At the transition-state theory on HSE06-D3(BJ)//r²SCAN+rVV10 (no better than guessing on published processes) level, the initial uptake of Si3H8 with no inhibitor on bare Si0.5Ge0.5(100), with buckled dimers (p(2×2)) versus amorphous SiO2 with 4.1 OH per nm² (under 10 Pa of precursor) (remark: r2SCAN+rVV10 missed its lab check on sticking probabilities; first steps on ideal surfaces, not a film's selectivity; one patch of a glass that a learned potential made; the slab has a lower form; this approach missed its lab check on selectivity) shows a log10 of the uptake rate on bare SiGe over that on SiO2 (400 °C) of 11.2 and a log10 of the uptake rate on bare SiGe over that on SiO2 (500 °C) of 9.7.